When a N-for-O substitution (N_O) (site 1 of 2) in GaLiMn2O6 (R3) (N doping level: 8.33%) is calculated with N12, the net spin magnetic moment per cell is 11 Bohr magnetons and the largest on-site spin moment is 2.654 Bohr magnetons.
When a Si-for-As substitution (Si_As) in Ag2AsNaO4 (I-42m) (substitution level 1/4) is calculated with optB86b-vdW (remark: doubtful: the moment doesn't fit the electron count, so bands are partly filled on this k-mesh), the net spin magnetic moment per cell is 0.795 Bohr magnetons and the largest on-site spin moment is 0.070 Bohr magnetons.
When a Sb-for-Ge substitution (Sb_Ge) in GeLi2S4Zn (Pc) (substitution level 1/4) is calculated with r2SCAN, the net spin magnetic moment per cell is 1 Bohr magnetons and the largest on-site spin moment is 0.177 Bohr magnetons.
We ran r2SCAN+rVV10 on a Bi-for-vanadium substitution (Bi_V) (site 3 of 3) in Ba2O9V3 (P2_1) (substitution level 1/6) and found that its net spin magnetic moment per cell is 0.000 Bohr magnetons and its largest on-site spin moment is 0.000 Bohr magnetons.